germanium–tungsten neutral-atom pair in isolation, classical trajectories on the repulsive branch of the lowest potential curve found, at the stated c.m. energy | scalar-relativistic PBE0 (remark: not checked against measurements) | momentum transfer cross-section σ$_{mt}$ at a collision energy of 100 eV: 4.60 Å² | momentum transfer cross-section σ$_{mt}$ at a collision energy of 300 eV: 2.94 Å² | momentum transfer cross-section σ$_{mt}$ at a collision energy of 1000 eV: 1.66 Å² | momentum transfer cross-section σ$_{mt}$ at a collision energy of 3000 eV: 0.938 Å²
Al(C2H5)3 adsorbed on Al-terminated RuAl(100) precovered with 2.5 acac per nm², 1.61 nm² cell, acac: acetylacetonate | r²SCAN+rVV10//rev-vdW-DF2 (remark: the same calculation in rev-vdW-DF2 missed its lab check on clean surfaces; the clean surface's cell may differ in width) | adsorption energy relative to that on the clean surface (positive = destabilized): 0.43 eV
nitrogen replacing one titanium atom 1.0 Å below the silicon-terminated (021) face of C49-TiSi$_2$, axes a < c < b, N relaxes off the site | r²SCAN+rVV10 on rescaled rev-vdW-DF2 geometries (remark: the same calculation in rev-vdW-DF2 missed its lab check on pure metals; the real surface would probably be partly covered by its own adatoms; metastable, as a structure with a displaced host atom lies lower) | E$_{subst}$ for N replacing Ti, with μ(N) = E(NH$_3$, gas) − (3/2)E(H$_2$, gas) and μ(Ti) = E(solid Ti) per atom: 2.70 eV | solute segregation energy (zero at the corresponding site 4.5 Å deep, negative where this site is more stable): -1.31 eV
GeF$_2$Cl⁻ formation by electron attachment to gas-phase GeF$_2$Cl$_2$ with loss of a neutral chlorine atom | B2GP-PLYP-D3(BJ)//ωB97X-D3(BJ) (remark: not checked against measurements) | thermochemical threshold at 0 K: 0.13 eV
loss of one H atom from adsorbed CH$_2$C(C)CH$_2$ to the Ru(0001) surface, leaving CH$_2$C(C)CH* and H* | harmonic transition-state theory on RPBE//rev-vdW-DF2 | decadic logarithm of the forward rate coefficient in s⁻¹ at 200 °C: 6.8 | decadic logarithm of the forward rate coefficient in s⁻¹ at 300 °C: 7.9 | decadic logarithm of the forward rate coefficient in s⁻¹ at 400 °C: 8.7 | log10 k$_b$ (s⁻¹ per site, unit coverages) at 300 °C: 8.4
sinoite (Si$_2$ON$_2$), substitutional As on the O site | DFT (r2SCAN) | As–N nearest-neighbour bond length for charge +3: 2.14 Å | As dopant offset from the lattice site at q = +3: 2.05 Å | As–N nearest-neighbour bond length for charge +2: 2.22 Å | As dopant offset from the lattice site at q = +2: 1.33 Å | As–Si nearest-neighbour bond length for charge 0: 2.25 Å | As dopant offset from the lattice site at q = 0: 1.03 Å
[PdCl$_2$(H$_2$O)$_2$] (solvent: water), square planar, S = 0 | ωB97M-V/SMD//B3LYP-D4 with no outer waters | orbital energy of the HOMO: -9.713 eV | lowest virtual orbital energy ε$_L$ (possibly a diffuse state): -0.798 eV | solvation free energy (continuum model): -125.6 kJ mol⁻¹ | dipole magnitude: 13.08 D
CO substituting for Se in freestanding monolayer 2H-MoSe$_2$ | hybrid DFT (HSE06) (remark: the defect holds the carrier little better than the perfect sheet does; such values missed their lab check) | charge-state transition level (-/2-) referenced to the VBM: 2.33 eV | charge-state transition level (-/2-) under the CBM: -0.35 eV | ε(-1/-2) vs. vacuum: -3.39 eV
InGaZnO$_4$ with an amorphous structure, O atom (bonded to 1 In and 2 Zn at 1.90 to 2.05 Å), non-defective cell, melt-quench realization 3 | r²SCAN with semicore states (remark: such values missed their lab check; a learned potential made the glass) | ¹⁷O quadrupole coupling C_Q (eQV_zz/h): 5.05 MHz
amorphous SiO$_2$ bearing 4.1 OH groups per square nanometer, Ru atom (in a molecule with no bond to the surface; bonded to 8 C) of intact adsorbed RuCpEt(CO)2, coverage = 0.69/nm2 | r²SCAN ΔSCF on r²SCAN+rVV10 geometries (remark: not checked against measurements; one small patch, and a learned potential made the glass; the surface is metastable, as it has a lower form; less sure for a transition metal in a compound) | core-level Ru 3d5/2 binding-energy shift (relative to Ru bonded to 8 C in gaseous RuCpEt(CO)2): -0.39 eV | initial-state part of the Ru 3d5/2 shift (relative to Ru bonded to 8 C in gaseous RuCpEt(CO)2): 0.35 eV | final-state (screening) part of the Ru 3d5/2 shift (relative to Ru bonded to 8 C in gaseous RuCpEt(CO)2): -0.74 eV
regular Si-Si bonding site near the interface of Si(001) with Si$_4$O$_5$N$_2$, 1.0 Å into the Si from interface 1, total charge 0, reaction: Si-Si + HF → Si-F + H-Si | HSE06 + transition-state theory with a kT/h prefactor (remark: one path at one site in one model; not checked against measurements) | log10 k$_f$ (k$_f$ in s⁻¹, ZPE-corrected) at 125 °C: -4.2 | log10 k$_f$ (k$_f$ in s⁻¹, ZPE-corrected) at 400 °C: 3.0 | log10 of the backward rate constant in s⁻¹, including ZPE correction, at 125 °C: -10.7 | log10 of the backward rate constant in s⁻¹, including ZPE correction, at 400 °C: -0.8
amorphous In-Ga-Zn-O (In:Ga:Zn = 1:3:6), O atom (neighbours Zn at 1.93 Å (which has 4 O), Zn at 1.97 Å (4 O), Zn at 1.98 Å (3 O), Zn at 2.01 Å (3 O); 1.94 Å from the defect) at an O vacancy holding one H (charge -1; as H on metal; the missing O was bonded to 1 Ga and 3 Zn; nearest metals Zn at 1.4 Å, Zn at 1.4 Å, Zn at 1.6 Å, Zn at 3.4 Å and Zn at 3.4 Å) | DFT (r2SCAN) (remark: such values missed their lab check; a learned potential made the glass; metals trap two of the electrons, and in HSE06 such forms are almost never as stable as charge +1; the sign means little, as η is near 1) | ¹⁷O quadrupole coupling C_Q (eQV_zz/h): -2.18 MHz | asymmetry parameter η of the electric field gradient tensor: 0.91
rutile TiO2, (101) film at 0% biaxial strain, space group P42/mnm, the ideal rutile cell's axes | PBEsol on r²SCAN+rVV10 geometries (remark: this method missed its lab check) | clamped-ion permittivity ε$_∞$,a: 7.40 | high-frequency relative permittivity ε$_∞$ in the b direction: 7.40 | ε^∞_cc: 8.86
non-crystalline Si$_3$N$_4$ with 4.3 surface NH$_2$ and 4.3 surface NH per square nanometer, reaction N-H* + MoCp2H2 → N-MoH(C5H5)2* + H2 (MoCp2H2 = bis(cyclopentadienyl)dihydridomolybdenum) at a full inhibitor layer of acetylacetone (enol) (bound by Hacac + NH2* → C5H7O2* + NH3; 3.4 per nm²), 10 Pa gas pressure, 1.16 nm² cell | transition-state theory on r²SCAN+rVV10 (remark: not checked against measurements; from a constrained structure, not a true saddle; its edge-sharing tetrahedra may be unusually reactive; its electronic state is in doubt; one patch of a glass that a learned potential made; the slab has a lower form; with estimated vibrations) | log10 of the frequency factor for reaction of the adsorbed molecule in s⁻¹ at 250 °C: 11.5 | log10[k(250 °C)/s⁻¹] for the adsorbed precursor state reacting: -50.1
monoclinic ZrO2 (space group P21/c), Sn on Zr's site | r²SCAN with HSE06 band edges (remark: a further charge may be stable) | upper limit of the stable charge-state range: 0.00 e | lowest value of q among the stable charge states: -2 e
In-Zn-O in the amorphous phase (In:Zn at. ratio 1:1), random atom, defect-free | HSE06 ΔSCF on r²SCAN geometries (remark: not checked against measurements; a learned potential made the glass) | O 1s BE shift vs. the defect-free film's O mean (average of 32 sites): -0.03 eV | ΔBE(O 1s) relative to the O mean in the defect-free film (min of 32 sites): -0.39 eV | maximum ΔE$_B$(O 1s) over 32 sites, referenced to the mean for O in the defect-free film: 0.51 eV | O 1s binding energy shift scatter (1σ, 32 sites): 0.29 eV | O 1s XPS binding energy shift from the oxygen average of the defect-free film, mean of the 10 sites coordinated to 2 In and 2 Zn: 0.16 eV | O 1s XPS binding energy shift from the oxygen average of the defect-free film, mean of the 9 sites coordinated to 3 In and 1 Zn: -0.12 eV